Calculated properties

Compound	Symmetry	System	Functional	Remark	Result
niobium gallium carbide MAX phase	#194	Fe_Ga center, Fe doping level: 12.5%	rev-vdW-DF2	doubtful	total spin magnetic moment of the cell 2.326 μ_B
Mg2In9Sn	#123	Ca_Mg center, 1 of 4 replaced	r2SCAN	-	energy of substitution -1.24 eV